Computed values

| Crystal | System | Method | Remark | Molecular adsorption energy (negative if bound) [eV] |
|---|---|---|---|---|
| amorphous SiO2 with 4.1 OH per nm² | tetrakis(dimethylamido)hafnium adsorbed on a full inhibitor layer of butanoic acid (bound by nPrCOOH + OH* → C4H7O2* + H2O; 3.4 per nm²), 1.45 nm² cell | ωB97M-V//r2SCAN+rVV10 | not checked against measurements; one patch of a glass that a learned potential made; the slab has a lower form | -0.97 |